Calculated properties

Within MS0, Ca<sub>4</sub>Mg<sub>4</sub>SiGe<sub>3</sub> (No. 107) (remark: doubtful: it includes the strain energy of another functional's geometry) is found to have an energy of mixing from CaMgGe and CaMgSi in the P4/nmm structure of 0.508 meV/atom.

A neutral missing Sc atom (v_Sc) in ScRhPt2 (No. 123) (32-atom cell, μ_i = μ_i(pure element)) was studied in PET-OMat-S (machine-learned potential), where its formation energy equals 4.86 eV.